First-principles data

Al3Nb in I4/mmm, no. 139, 0.2 at.% excess Al, D022 structure
functional: r²SCAN + dilute-defect thermodynamics
remark: this method missed its lab check on diffusion in compounds; a lower path may exist
Q_eff for basal-plane diffusion via Nb vacancies at 300 °C, E_f + Em: 4.62 eV
in-plane (⟂ c) effective diffusion activation energy at 300 °C, divacancy mechanism, including formation and migration terms: 5.12 eV